r2SCAN run on Si vacancy near the interface of a SiO2 layer on 4H-SiC(11-20), 3-C, 1-O bonded site in 4H-SiC, 0.7 Å from interface 2 (remark: one site in one model; the defect moves or rebonds away from this site; includes a wider rearrangement of the stack; its rebonding leaves an atom further out short of a bond; the same calculation in HSE06 missed its lab check) finished: effective correlation energy U (charge -2) = 2.42 eV
PBEsol run on a-SiO2 surface at a coverage of 4.1 OH/nm², band of the Si-O stretch of OH bonded to Hf and Si (one mode per cell) at the reacting site after the step O-H* + O-Hf(OH)3* → (O)2Hf(OH)2* + H2O (earlier: HfCl4 binds at O-H and loses Cl as HCl, then H2O replaces the grafted group's Cl with OH, releasing HCl (three times)), simulation cell of 1.5 nm² (remark: not checked against measurements; one small patch, and a learned potential made the glass; the product may have lower forms) finished: infrared intensity (per cell, field normal to the surface) = 12 km/mol
CCSD(T)//ωB97X-D3(BJ) run on gas-phase dissociative electron attachment e⁻ + Nb(O)HEt2 → NbHEt2 + O⁻ (remark: not checked against measurements; some of this molecule's thresholds have a large triples correction) finished: thermochemical threshold energy at 0 K = 6.55 eV
RPBE run on vanadium at the coincidence-lattice interface of copper (111) with the tantalum-terminated (0001) face of WC-type TaN, 0.66 nm² of interface per solute atom, surface cell ratio 4:3, relative rotation 30°, residual TaN strain -0.6% / -0.6% (remark: the same calculation in r2SCAN missed its lab check; an idealized interface, with no sites tried inside the TaN; the conductor would break within itself first) finished: Rice-Wang change in the work of separation per solute atom (negative if embrittling) (solute on the TaN fracture surface) = 0.08 eV
optB88-vdW//rev-vdW-DF2 run on SiH3Br* on Si-terminated HfSi(210) (cell axes b < c < a) (remark: the same calculation in rev-vdW-DF2 missed its lab check; some starts fell apart, so it may be short-lived) finished: adsorption energy (negative if bound) = -1.67 eV, formation energy (against SiH4(g), HBr(g) and H2(g)) = -2.43 eV
ωB97M-V//ωB97X-D3(BJ) run on gas-phase abstraction SiH(N(CH3)2)3 + F → SiH(N(CH2)(CH3))(N(CH3)2)2 + HF finished: reaction enthalpy at 298 K = -182.1 kJ/mol, Gibbs energy of reaction at 100 °C and 1 bar = -192.6 kJ/mol, Gibbs energy of reaction at 200 °C and 1 bar = -195.8 kJ/mol, Gibbs energy of reaction at 300 °C and 1 bar = -199.1 kJ/mol, Gibbs energy of reaction at 400 °C and 1 bar = -202.4 kJ/mol
RPBE//rev-vdW-DF2 run on Ru(acac)2(CO)2(ads) → Ru(CH3C(O)CHC(CH2)O)(acac)(CO)2(ads) + H(ads) on O-precovered Ru(10-15) (5.9 O/nm²), 1.69 nm² cell, acac: acetylacetonate (remark: the layer rearranges into a higher form than its reference, and a lower one may exist; the search may have missed a lower arrangement of the layer; the reactant is unbound in this method, so this means little) finished: activation barrier from the adsorbed reactant = 1.36 eV
r2SCAN run on amorphous In2O3 (a-In2O3), O atom (bonded to 4 In; to 3 In without the defect; 3.67 Å from the defect) at an O vacancy (charge 0; the missing O was bonded to 3 In; nearest metals In at 1.9 Å, In at 2.0 Å, In at 2.3 Å, In at 2.5 Å and In at 3.4 Å) (remark: not checked against measurements; a learned potential made the glass; it may ionize in a larger cell; includes a lasting rearrangement of the glass; with the core hole its sign may differ) finished: initial-state O 1s binding-energy shift (relative to its element's mean in the defect-free film) = 0.46 eV, initial-state O 1s binding-energy shift (relative to the same atom without the defect) = 0.70 eV